1. tetragonal Zr3Si (001) surface [P42/n], Zr-terminated, with Zr and ZrSi beneath: DFT (r2SCAN) Zr surface-atom displacement along the outward normal, referenced to the slab center -0.10 angstrom
2. Ta2O5 [Pbam], (021) surface, ending in O over TaO, from the bulk band edges: DFT (r2SCAN) IP 9.17 eV
3. gamma-TeO2 [P212121], niobium replacing tellurium: r²SCAN with HSE06 band edges (remark: further charges may be stable) no-phonon line energy for hole trapping by the defect in charge state -1 2.26 eV, Franck–Condon shift for hole capture at charge -1 1.12 eV, emission maximum assuming radiative hole capture by a center of charge -1 1.14 eV, 300 K emission peak width (FWHM) for capture of a VBM hole by the -1 charge state 0.61 eV
4. tetragonal BaGaAlTe4 [P4/nbm], magnesium replacing gallium: r²SCAN+rVV10 with HSE06 band edges (remark: further charges may be stable) number of unpaired electrons (q = 0) 1, number of unpaired electrons (q = -1) 0.00
5. CsHoZnTe3 [Cmcm], interstitial H, in the growth that favours it most: r²SCAN+rVV10 with HSE06 band edges (remark: further charges may be stable) formation energy (charge +1, Fermi level at VBM) 1.17 eV, formation energy (charge -1, Fermi level at VBM) 2.97 eV
6. monoclinic RbTl2MoBr8 [P2/m]: r²SCAN+U+rVV10 computed lowest direct bandgap 0.13 eV, computed band gap with SOC 0.13 eV
7. tetragonal CeYO2I2 [P4mm]: r²SCAN+rVV10 bulk layer spacing d 9.19 angstrom, d_min (interlayer, atom to atom) 4.25 angstrom
8. monoclinic CrRh2Se4 (20-1) surface [C2/m], Se-terminated, with Rh, Se and Cr beneath: DFT (r2SCAN) work function 4.93 eV
9. Ba2LaAg5S6 [C2/m], N on S's site, site 4i at 0.13 0 0.45: DD-RSH-CAM transition level ε(1+/1−) measured from the VBM 0.85 eV, transition level ε(1+/1−) measured down from the CBM 1.81 eV
10. monoclinic Ca4Al2Si2O11 [C2], vacant calcium site, Wyckoff position 2a (0, 0, 0): DD-RSH-CAM transition level ε(0/1−) measured from the VBM 1.63 eV, transition level ε(0/1−) measured down from the CBM 6.75 eV, transition level ε(1−/2−) measured from the VBM 2.57 eV, transition level ε(1−/2−) measured down from the CBM 5.82 eV
11. monoclinic BaMnB2O5 (11-1) surface [P21/c], terminated by a half-occupied layer of Ba, with O beneath: r²SCAN+U Ba surface-atom displacement along the outward normal, referenced to the slab center -0.28 angstrom
12. cubic MgCd3S4 [P-43m], vacant sulfur site: DD-RSH-CAM transition level ε(2+/0) measured from the VBM 1.96 eV, transition level ε(2+/0) measured down from the CBM 1.42 eV
13. half-Heusler ErPtSb (311) surface, terminated by a half-occupied layer of Er, with Pt beneath, from the bulk band edges: DFT (r2SCAN) (remark: 4f levels left out) electron affinity (EA) 3.24 eV
14. β-SiC, tungsten replacing silicon: hybrid DFT (HSE06) zero-phonon energy for electron capture at a centre of charge +2 1.12 eV, reorganization energy for electron capture by the q = +2 defect 0.35 eV, mean phonon energy ħω for electron capture at q = +2 102 meV, lower bound on the Huang–Rhys factor S for electron capture in charge state +2 3.4, classical NMP barrier (e⁻ capture, initial charge state +2) 0.43 eV, peak photon energy emitted if electron capture by the +2 charge state is radiative 0.77 eV
15. C, Sb migration by the interstitial mechanism, diamond-cubic, charge 0, unpaired electrons: 1: hybrid DFT (HSE06) (remark: r2SCAN's value in the smaller cell, where this and the later corrections are taken, differs from the larger cell's by 0.35 eV) E_m (3D) 5.84 eV
16. hexagonal CaZnOS [P63mc], nitrogen replacing oxygen: r²SCAN with HSE06 band edges zero-phonon energy for electron capture at a centre of charge 0 2.19 eV, reorganization energy for electron capture by the q = 0 defect 0.64 eV, mean phonon energy ħω for electron capture at q = 0 39 meV, lower bound on the Huang–Rhys factor S for electron capture in charge state 0 16.3, classical NMP barrier (e⁻ capture, initial charge state 0) 0.93 eV, peak photon energy emitted if electron capture by the 0 charge state is radiative 1.54 eV